Simulation summary

According to PBEsol, the band of the antisymmetric Si-H stretch of SiH3 bonded to Si (one mode per cell) at the reacting site after the step SiH3Cl(g) → SiH3* + Cl* (at two bonded surface atoms (bare Si and bare Si)) on otherwise H-covered Si(110) (1.3 nm² cell) (remark: not checked against measurements; the product may have lower forms; rough, from few k-points) has an absolute IR intensity A per cell (E ∥ surface, both directions summed) of 85 km/mol.